Computed values

Formula	Space group	Theory	Result
GaMn3Ge4	P-4n2, no. 118	r2SCAN	volumetric mass density 7.10 g cm⁻³; signed distance to the hull of all other phases (positive above) 153 meV per atom; E_coh 3.49 eV per atom; N(EF) 0.43 per eV per atom
Cu2LiAsSe4	I-4, no. 82	HSE06	magnetization M 0.00 Bohr magnetons per atom